DFT results

Within r2SCAN, Ca4Al6O13 in I-43m is found to have a largest shear thickness coupling k2 of 4.8 %, a largest clamped film e31f of 0.39 C/m² and a largest harvesting figure of 2.7 GPa.

CuSnF6 in P-1 was studied in r2SCAN, where its rms displacement along one axis at 0 K (Cu) equals 0.043 Å, its rms displacement along one axis at 0 K (Sn) equals 0.035 Å and its rms displacement along one axis at 0 K (F) equals 0.066 Å.